Benchmark for NaAlSi3O8 (P-1)

Density
- experiment: 2.61 g/cm³ (albite, triclinic)
- experiment: 2.62 g/cm³ (albite, 298 K)
- experiment: 2.64 g/cm³ (albite)
- calculated, r2SCAN: 2.63 g/cm³
- calculated, HSE06: 2.58 g/cm³

Longitudinal speed of sound
- experiment: 6.06 km/s (albite, mean value for mineral)
- experiment: 6.46 km/s (albite)
- calculated, r2SCAN: 6.49 km/s

Static dielectric constant
- experiment: 5.63 (albite)
- experiment: 6 (albite, natural mineral, impurities and moisture may affect value)
- experiment: 5.5 (albite, ceramic, microwave frequency)
- experiment: 6.95 (albite, at 1 MHz)
- calculated, r2SCAN: 5.67
- calculated, HSE06: 5.9

Formation energy
- experiment: -937.15 kcal/mol, or -3.1261 eV/atom (formation enthalpy, low albite, 298 K)
- experiment: -3921.6 kJ/mol, or -3.1265 eV/atom (formation enthalpy, albite, 298 K)
- experiment: -940.1 kcal/mol, or -3.136 eV/atom (formation enthalpy, high albite)
- calculated, r2SCAN: -3.014 eV/atom
- calculated, HSE06: -2.905 eV/atom

Young's modulus
- experiment: 75 GPa (albite)
- experiment: 71.3 GPa (Na-feldspar)
- experiment: 74.9 GPa (albite)
- calculated, r2SCAN: 92 GPa